When MnCo2AuN (P4/mmm) is calculated with PET-OMat-S (machine-learned potential), the B0 is 170 GPa.

We ran HSE on SrMgIrGa (R3m) (remark: doubtful) and found that its ⟨vF⟩ is 5.044 10⁵ m/s.